According to transition-state theory on r2SCAN+rVV10, the reaction O-H* + LaCp3 → O-La(C5H5)2* + CpH (LaCp3 = tris(cyclopentadienyl)lanthanum) at a full inhibitor layer of (dimethylamino)trimethylsilane (bound by SiMe3(NMe2) + H* → SiC3H9* + C2H7N; 2.5 per nm²), less one molecule per cell, on amorphous HfO2 surface bearing 6.7 OH groups per nm² (1.19 nm² cell, gas at 10 Pa) (remark: not checked against measurements; one patch of a glass that a learned potential made; with estimated vibrations) has a log10 of the net rate per site in s⁻¹, ignoring competing reactions (150 °C) of -0.3, a log10 of the net rate per site in s⁻¹, ignoring competing reactions (250 °C) of -0.6 and a log10 of the net rate per site in s⁻¹, ignoring competing reactions (350 °C) of -0.8.